DFT results

Task: estimate the optB88-vdW result for NbTi2N3 (I4/mmm) ((001) plane strained biaxially by +2.25%).
Answer: calculated bandgap 0.0 eV

Q: What does GGA-PBE give for Cs2LiScCl6 (R-3m)?
A: The hole effective mass m_h* harmonically averaged over directions is 1.688 m0.

Q: What does GGA-PBE give for Pb2SbVO6 (Amm2) ((100) plane strained biaxially by +1.5%)?
A: The strain energy per atom is 1.177 meV per atom and the direction-averaged in-plane stress σ_ip (positive for tension) is 0.643 GPa.

Task: estimate the GGA-PBE result for a sheet of NbTe2 (+1.2% biaxial strain in its plane).
Answer: E_vac − E_F 5.1 eV